DFT results

We ran PET-OMAD-S (machine-learned potential) on MoNb (space group P4/nmm, No. 129) and found that its incompressibility is 200 GPa. When Ge₂Si (space group P2/m, No. 10) is calculated with HSE06, the formation enthalpy is 0.01 eV atom⁻¹. We ran HSE06 on AgS₂Y (space group C2/m, No. 12) and found that its calculated electronic band gap is 3.05 eV. When a neutral native Mg interstitial (Mgᵢ) in CuMg₃PtY₃Zn (space group P3, No. 143) (supercell of 27 atoms) is calculated with HSE06, the electronic density of states near the Fermi level (within about 0.4 eV) is 0.546 states/eV per atom. When Sr3PtGa3Ge2 (space group P-62m) is calculated with PBEsol, the atomic volume is 22.1 Å^3/atom. We ran r²SCAN on Ge3Si5 (space group P-4m2) and found that its lattice parameter a is 3.904 Å and its c lattice constant is 11.03 Å. We ran HSEsol on a (100)-oriented LuO₃V perovskite surface (d_slab = 11.1 Å) and found that its total magnetic moment per atom is 0.40 μB per atom. When a neutral missing O atom (v_O) (site 12 of 12) in MoO₃ (space group P1, No. 1) (supercell of 32 atoms) is calculated with AM05, the total spin moment per cell is 0.003 Bohr magnetons and the largest local spin magnetic moment μ_spin is 0.001 Bohr magnetons.